First-principles data

Formula	Case	Method	Remark	Optical (conductivity) effective mass of holes in the c direction (undoped host, RBA, same carrier density) [m_0]	Conductivity effective mass perpendicular to c for the undoped host with rigid bands at the same hole concentration [m_0]
4H-SiC (P63mc) with B on 1.56% of the Si sites (7.6×10²⁰ cm⁻³)	periodic array of neutral dopants, site beside 4 C (hexagonal), at the undoped r2SCAN lattice, site symmetry 3m, no spin-orbit coupling	TASK on r2SCAN geometries	the same calculation in HSE06 missed its lab check; another form is close in energy, and other methods may prefer it	0.990	1.08